Simulation summary

GGA-PBE run on hexagonal RbSe (space group P6̄2m) finished: volume per atom = 41 Å³ per atom